First-principles data

## Ba₄CuPt₇ in P2/m, #10, two widely spaced dopants
GAM results
electronic DOS in a window of about ±0.4 eV centered on the Fermi energy: 0.430 states/eV per atom

## IrRhCo₂ in I-4m2, #119
DFT (PBEsol) results
electronic DOS in a window of about ±0.4 eV centered on the Fermi energy: 1.398 states/eV per atom
spin polarization near EF: -9.94 %
highest spin moment of any atom: 1.107 μ_B

## ordered ZrIn₀.₅Al₀.₅ in P4/mmm, #123, zinc at the aluminum position, on 1 of 8 sublattice sites
DFT-LDA results
electronic DOS in a window of about ±0.4 eV centered on the Fermi energy: 0.688 states/eV per atom

## Ba₃Zn₃Ga in P-1, #2, zirconium at the barium position (7-fold site), on 1 of 12 sublattice sites
optB88-vdW results
electronic DOS in a window of about ±0.4 eV centered on the Fermi energy: 0.809 states/eV per atom

## Ta₃TiV₂C₆ in P3m1, #156
r2SCAN meta-GGA results
electronic DOS in a window of about ±0.4 eV centered on the Fermi energy: 0.394 states/eV per atom

## IrWO5 in Amm2
DFT (PBEsol) results
electronic DOS in a window of about ±0.4 eV centered on the Fermi energy: 0.279 states/eV per atom
Hill shear modulus: 90.63 GPa
Hill-averaged Young's modulus: 239.7 GPa
Poisson's ratio (Voigt–Reuss–Hill average): 0.322

## La₄Si₂Sb in I-42d, #122, gallium at the silicon position, on 1 of 8 sublattice sites
HSE06 hybrid DFT results
electronic DOS in a window of about ±0.4 eV centered on the Fermi energy: 0.575 states/eV per atom

## UCo3 in C2/m, Ni substituting for Co (site 1 of 3), 1 in 27
r2SCAN+rVV10 results
electronic DOS in a window of about ±0.4 eV centered on the Fermi energy: 1.417 states/eV per atom

## Pt₆Pd₂Cu in P-6m2, #187, iridium at the platinum position (next to 3 Pd and 9 Pt), 4.17% Ir substitution
r2SCAN+D3(BJ)+SOC results
remark: doubtful
electronic DOS in a window of about ±0.4 eV centered on the Fermi energy: 1.171 states/eV per atom

## ordered Mo₀.₅W₀.₅Ni₂Si₃ in Pm, #6
optPBE-vdW results
electronic DOS in a window of about ±0.4 eV centered on the Fermi energy: 0.281 states/eV per atom
E_mix (ref. MoNi₂Si₃ and WNi₂Si₃, both Pmc21): -0.176 meV/atom

## B11 TiAu, rhenium at the gold position, on 1 of 16 sublattice sites
r2SCAN meta-GGA results
remark: doubtful: the average over energy may be far from the value at the Fermi level itself, and can even change the other way
electronic DOS in a window of about ±0.4 eV centered on the Fermi energy: 0.614 states/eV per atom

## Pd₂NiAu in P4/mmm, #123, silver at the gold position, 12.5% Ag substitution
DFT (PBEsol) results
electronic DOS in a window of about ±0.4 eV centered on the Fermi energy: 1.126 states/eV per atom
spin polarization near EF: -48.99 %
total magnetization of the cell: 10.3 μ_B
highest spin moment of any atom: 0.855 μ_B

## ordered Hf₁.₇₅Ti₀.₂₅Ir in Cm, #8, two widely spaced dopants
DFT (PBEsol) results
electronic DOS in a window of about ±0.4 eV centered on the Fermi energy: 0.725 states/eV per atom

## PdSe in P42/mmc
r2SCAN meta-GGA results
electronic DOS in a window of about ±0.4 eV centered on the Fermi energy: 0.439 states/eV per atom

## BeCuSeTe in Cc, #9
vdW-DF-cx results
electronic DOS in a window of about ±0.4 eV centered on the Fermi energy: 0.555 states/eV per atom

## Mg₂Cu₃Ga in P6₃/mmc, #194
r2SCAN+D4 results
remark: doubtful
electronic DOS in a window of about ±0.4 eV centered on the Fermi energy: 0.242 states/eV per atom

## ordered Sn₀.₄Ge₀.₃Si₀.₃ in Imm2, #44, arsenic at the tin position (site 2 of 4), 12.5% As substitution
DFT (PBEsol) results
remark: doubtful: the average over energy may be far from the value at the Fermi level itself, and can even change the other way
electronic DOS in a window of about ±0.4 eV centered on the Fermi energy: 0.238 states/eV per atom

## CuHf₂Bi₃ in P-4m2, #115, germanium at the bismuth position (8-fold site), on 1 of 12 sublattice sites
HSE06 hybrid DFT results
electronic DOS in a window of about ±0.4 eV centered on the Fermi energy: 0.425 states/eV per atom

## L12 TiCo₃, iridium at the cobalt position, on 1 of 24 sublattice sites
r2SCAN meta-GGA results
remark: doubtful
electronic DOS in a window of about ±0.4 eV centered on the Fermi energy: 0.729 states/eV per atom
spin polarization near EF: -86.41 %
highest spin moment of any atom: 1.456 μ_B

## rock-salt ScS in Fm-3m, #225, hafnium at the scandium position, on 1 of 16 sublattice sites
HISS results
electronic DOS in a window of about ±0.4 eV centered on the Fermi energy: 0.428 states/eV per atom

## RhIn₂S₄ in Imma, #74, chlorine at the sulfur position (next to 3 In and 1 Rh), on 1 of 16 sublattice sites
r2SCAN+SOC results
electronic DOS in a window of about ±0.4 eV centered on the Fermi energy: 0.230 states/eV per atom

## BaPt₂Al₂ in P4/nmm, #129, neutral platinum interstitial, supercell of 30 atoms
DFT (PBEsol) results
electronic DOS in a window of about ±0.4 eV centered on the Fermi energy: 0.514 states/eV per atom

## Al2PAs in R-3m
r2SCAN meta-GGA results
electronic DOS in a window of about ±0.4 eV centered on the Fermi energy: 0.277 states/eV per atom

## Zr₆PdIn in Pm-3, #200, zinc at the indium position, on 1 of 4 sublattice sites
HSE06 hybrid DFT results
electronic DOS in a window of about ±0.4 eV centered on the Fermi energy: 0.808 states/eV per atom